Simulation summary

[GGA-PBEsol] Cu2CdSnSeS3 [P1]: E_form = -0.4 eV/atom
[r²SCAN] Cd2HfTiO6 [R3], -3% uniaxial strain along [0001]: computed energy gap = 3.7 eV
[GGA-PBEsol] CaCuAs [P-62m]: energy relative to the P63/mmc phase = 76.17 meV/atom
[r²SCAN] NaZnCoH6 [P312]: C13 = 16.42 GPa, C33 = 48.68 GPa, C44 = 11.71 GPa, ν (Hill average) = 0.289, longitudinal wave velocity of the polycrystalline aggregate = 4.890 km s⁻¹, polycrystalline transverse sound velocity = 2.665 km s⁻¹
[r²SCAN] KRbSe2O8F2 [P1], -3% biaxial strain in the (010) plane: V/N = 16 Å^3/atom
[r2SCAN+D3(BJ)] C2H8N4O3 [P21/c], at 1 GPa: cell length a = 8.786 angstrom, b-axis lattice constant = 4.853 angstrom, unit cell dimension c = 12.68 angstrom, density = 1.673 g/cm3, mean nearest-neighbor separation = 1.074 angstrom, smallest first-neighbour distance of hydrogen = 0.979 angstrom
[r2SCAN+rVV10] PtAgCu2 [Pmm2]: N(E) within ~0.2 eV of E_F = 0.347 states/eV per atom
[HSE] FeInO4 [I41md] (remark: doubtful: this method may have relaxed the cell to another structure than the given one): computed energy gap = 1.9 eV
[GGA-PBEsol] Mg4IrPtAl2 [P-6m2], +1% biaxial strain in the (0001) plane: V/N = 18 Å^3/atom
[r²SCAN] Cs2FeH4 [I4/mmm]: highest spin moment of any atom = 2.019 Bohr magnetons
[GGA-PBEsol] MnAu2Ag6 [P-1]: longitudinal wave velocity of the polycrystalline aggregate = 3.801 km s⁻¹, polycrystalline transverse sound velocity = 1.715 km s⁻¹, Debye temperature (elastic) = 226.3 K
[r²SCAN] Nb2NiPt [P2/m], +0.75% biaxial strain in the (001) plane: cell length a = 4.963 angstrom, b-axis lattice constant = 2.780 angstrom, unit cell dimension c = 8.902 angstrom, density = 11.88 g/cm3, mean nearest-neighbor separation = 2.661 angstrom, smallest first-neighbour distance of niobium = 2.613 angstrom
[MACE-MPA-0 (machine-learned potential)] InYO2 [Cccm]: E_form = -2.1 eV/atom
[r2SCAN+SOC] CeAu2Si2 [I4/mmm]: net spin moment = 0.2 μ_B/atom
[PET-OMat-S (machine-learned potential)] Zr4SnC2Sb [P-6m2], at 3 GPa: V/N = 18 Å^3/atom
[TPSSh] MgCd5S3Te3 [P3m1]: computed minimum direct band gap = 0.881 eV
[r²SCAN] 10H-ZnS: electron band mass = 0.20 m₀; vs observed: ZnS (phase not stated): electron mass 0.28 m_e (at Γ)
[WC] CsNa2Au3Sb2 [R-3m]: V/N = 28 Å^3/atom
[DFT-LDA] HgHfN2 [P3m1]: V/N = 13 Å^3/atom
[rVV10] CH4N2O [P21212], at 0.5 GPa: electron band mass = 0.93 m₀
[r²SCAN] MgFe2Pd9 [P4/mmm]: net spin moment = 0.8 μ_B/atom
[SCAN] RuO4 [C2/c], -3% biaxial strain in the (100) plane: computed energy gap = 2.5 eV
[r²SCAN] Ta3W [Immm]: N(E) within ~0.2 eV of E_F = 0.881 states/eV per atom, avg. Fermi velocity v_F = 5.181 10⁵ m/s
[GGA-PBEsol] TaNbPt [Fmmm]: compression modulus = 241 GPa
[rev-vdW-DF2] Pd2Au3In3 [P-62m]: computed energy gap = 0.0 eV
[GGA-PBEsol] CaInI3 [R3m]: E_form = -1.2 eV/atom
[r²SCAN] MgZnCu2N [P4/mmm]: E_form = 0.3 eV/atom
[r²SCAN] ZnO [P3m1], +1.2% uniaxial strain along [11-20]: average Poisson strain = -0.472 %
[WC] K5AgO2Se [P4/mmm]: E_form = -1.2 eV/atom
[PBEsol+DMFT] Fe6ZnSi [P-6m2]: long-time d-shell moment in the paramagnet (maximum over sites) = 1.301 Bohr magnetons, instantaneous d-shell moment (maximum over sites) = 2.099 Bohr magnetons, quasiparticle mass renormalisation = 3.270
[PET-MAD-S 1.6 (machine-learned potential)] Na2Cu2CaBi2 [R-3m]: E_form = -0.4 eV/atom
[BLYP+U] NaZnF3 [R3c]: computed minimum direct band gap = 5.129 eV